AcGaO3 (space group Pm-3m)
functional: DFT-r2SCAN
nearest-neighbour Ga–O distance: 1.97 Å
nearest-neighbour Ac–O distance: 2.79 Å

hexagonal UTeF (space group No. 187)
functional: DFT-r2SCAN
nearest-neighbour U–F distance: 2.48 Å
nearest-neighbour U–Te distance: 3.32 Å

monoclinic La2NiCu (space group No. 11)
functional: DFT-r2SCAN
nearest-neighbour Ni–Cu distance: 2.65 Å
nearest-neighbour La–Ni distance: 2.85 Å

orthorhombic PdSiSe (space group No. 29)
functional: DFT-r2SCAN
nearest-neighbour Si–Se distance: 2.35 Å
nearest-neighbour Pd–Si distance: 2.39 Å

triclinic Mg4FeO5 (space group No. 2)
functional: r²SCAN+U
nearest-neighbour Fe–O distance: 2.06 Å
nearest-neighbour Mg–O distance: 2.09 Å

rhombohedral La9In5S21 (space group No. 146)
functional: DFT-r2SCAN
nearest-neighbour In–S distance: 2.41 Å
nearest-neighbour La–S distance: 2.86 Å

monoclinic CsRhNpS3 (space group No. 11)
functional: r²SCAN+rVV10
nearest-neighbour Rh–S distance: 2.33 Å
nearest-neighbour Np–S distance: 2.68 Å
nearest-neighbour Cs–S distance: 3.51 Å

tetragonal ZnAl4 (space group No. 87)
functional: DFT-r2SCAN
smallest aluminum–aluminum separation d_min: 2.80 Å
nearest-neighbour Zn–Al distance: 2.81 Å